Computed values

tetragonal (P42/nmc) HfO2 with Gd on 6.25% of the cation sites and compensating vacancies on 1.56% of the O sites, clamped to the polar phase's (111) plane at -1% biaxial strain, in its own lowest orientation, one quasi-random Hf30Gd2O63 cell
functional: DFT (r2SCAN)
remark: the same calculation in r2SCAN+rVV10 missed its lab check; the tetragonal cell is distorted, and is tetragonal only on average
relative energy with respect to the ferroelectric Pca2_1 film: 31.3 meV per formula unit